First-principles data

We ran r2SCAN+SOC on orthorhombic Ga₃Al₂P₄Sb(010) [Imm2, #44] (7.9 Å film) (remark: doubtful: it includes the strain energy of another functional's geometry) and found that its E_surf is 0.82 J/m².
We ran MVS on the (10-10) surface of MnFe [P-3m1] (8.5 Å film) (remark: doubtful) and found that its WF is 4.68 eV.
We ran SCAN0 on tetragonal BaSrCa₂Te₈ [P422, #89] (remark: doubtful: it includes the strain energy of another functional's geometry) and found that its mixing enthalpy with respect to P4/nbm BaCaTe₄ and P4/nbm SrCaTe₄ is 2.923 meV atom⁻¹.
When a Ni dopant on an Au site (NiAu) in L12-ordered Au₃Cu (1 in 24) is calculated with DFT-r2SCAN, the substitution energy is 0.26 eV.
When a neutral S monovacancy (VS) (site 4 of 5) in a sheet of W₃Mo₂S₁₀ (30-atom cell, from the pure elements) is calculated with PET-OMat-S+D3(BJ) (machine-learned potential), the ΔEf is 3.36 eV.
When orthorhombic Pt₅NiGeSi₂(010) [Amm2, #38] (5.8 Å film) is calculated with DFT-r2SCAN, the E_surf is 1.71 J/m².
When the (110) surface of K2Pd3Se4 [Fmmm] (5.5 Å film) is calculated with SevenNet-0 (machine-learned potential), the E_surf is 0.38 J/m².
When monoclinic InAl₂Sb₃ [Pm, #6] is calculated with CAM-B3LYP, the calculated largest spacing between adjacent energy levels near the Fermi level is 3.912 eV and the calculated E_gap (HOMO-LUMO) is 3.912 eV.
We ran DFT-r2SCAN on a W dopant on a Ti site (WTi) (site 3 of 4) in monoclinic Ti₅Nb₃CN₇ [Cm, #8] (1 in 10) and found that its substitution energy is 3.57 eV.
We ran mBEEF on neutral B at an interstitial site (Bᵢ) in monoclinic Zr₆C₅ [C2/m, #12] (33-atom cell, C-rich) (remark: doubtful: it includes the strain energy of another functional's geometry) and found that its ΔEf is 0.05 eV.
When Zn substituting for Al (site 4 of 5) in La2AgAl7 [P4mm] (1 in 28) is calculated with PET-MAD-S 1.6 (machine-learned potential), the substitution energy is -0.05 eV.
When tetragonal Rb₄OBr₂(100) [I4/mmm, #139] (8.1 Å film) is calculated with HSE03, the calculated band gap is 1.24 eV.
We ran DFT-PBEsol on monoclinic KV₂Br₂Cl₄ [C2, #5] and found that its enthalpy of formation is -1.39 eV per atom.
We ran HSE12s on orthorhombic MgRhSi₂(010) [Cmcm, #63] (4.5 Å film) and found that its DOS near EF (about ±0.2 eV) is 0.644 states/eV per atom.
When tetragonal HfZrN₂O [I4mm, #107] is calculated with DD-r2SCANH, the calculated largest spacing between adjacent energy levels near the Fermi level is 3.485 eV and the calculated E_gap (HOMO-LUMO) is 3.485 eV.
We ran r2SCAN+SOC on tetragonal Co₃Pt₅(110) [P4/mmm, #123] (3.8 Å film) and found that its WF is 5.30 eV.
When a neutral As-on-Ga antisite defect (AsGa) (next to 4 As) in orthorhombic InGa₅P₃As₃ [Pmm2, #25] (24-atom cell) is calculated with DFT-PBEsol, the calculated E_gap (HOMO-LUMO) is 0.000 eV.
When a (10-10) film of Rb2NaRhBr6 (about 13 Å thick (on the ordered crystal's own axes), with K for the outermost Rb) is calculated with DFT (LDA), the CBM depth below vacuum is 4.08 eV.
We ran DFT-HSE06 on tetragonal Hg₃ZnSe₄(100) [I4̄2m, #121] (12.0 Å film) and found that its ionization energy is 6.56 eV.
We ran HLE17 on monoclinic Hf₅CrN₆ [P2/m, #10] and found that its DOS near EF (about ±0.4 eV) is 0.442 states/eV per atom, its spin polarization near the Fermi level is 36.26 % and its largest on-site spin moment is 3.454 μB.
When Ge substituting for In (site 2 of 2) in In2Al2BAs5 [R3m] (1 in 8) is calculated with DFT-r2SCAN, the length of lattice vector a is 4.023 Å, the unit-cell parameter c is 49.56 Å, the average bond length at the dopant site (4 nearest neighbors) is 2.460 Å and the volume change per atom is -0.676 %.
When a sheet of TeAsCl [P63mc] (3 layers) is calculated with HSE06+D3(BJ) (remark: doubtful), the WF is 7.76 eV.
When orthorhombic In₅Al₃As₈ [P222, #16] is calculated with DFT-r2SCAN, the length of lattice vector a is 5.936 Å, the cell parameter along the b axis is 5.946 Å and the unit-cell parameter c is 11.87 Å.
We ran DFT-HSE06 on a Re dopant on a Cu site (ReCu) in cupric molybdate-III (1 in 4) (remark: not the ground state; doubtful) and found that its calculated E_gap (HOMO-LUMO) is 0.000 eV, its cell spin magnetic moment is 2 μB and its largest on-site spin moment is 2.393 μB.